With strained cells' levels (r²SCAN, without spin-orbit coupling), we obtain for NaAlBiSb3 [Pnma] (temperature: 600, bands: hse06, carriers: electrons, doping: 19) a deformation potential Ξ of the conduction band of 3.3 eV.

Calculations on AgZn2AlTe4 [I-42m] (temperature: 900, bands: hse06, carriers: electrons, doping: 19) with strained cells' levels (r²SCAN, without spin-orbit coupling) yield a deformation potential Ξ of the conduction band of 6.1 eV.

With strained cells' levels (r²SCAN, without spin-orbit coupling), we obtain for CsNbW2Se6 [P-62m] (temperature: 600, bands: hse06, carriers: electrons, doping: 19) a deformation potential Ξ of the conduction band of 4.3 eV.

Calculations on CuGaSnTe4 [I-4] (temperature: 600, bands: hse06, carriers: electrons, doping: 19) with strained cells' levels (r²SCAN, without spin-orbit coupling) yield a deformation potential Ξ of the conduction band of 1.1 eV.